Compound	Symmetry	System	Functional	Median v_g (heat carriers, lowest-κ direction) [km/s]	Median phonon lifetime (heat-carrying modes, minimum-κ direction) [ps]
Ag2MgP2S6	C2/c	at 300 kelvin	r2SCAN+rVV10	1.2	6.8